DFT results

ordered PbS₀.₅Te₀.₅ in #25 (under biaxial strain of -1.5% in the (100) plane) was studied in r²SCAN (remark: doubtful), where its hole effective mass mh* harmonically averaged over directions equals 0.228 m₀.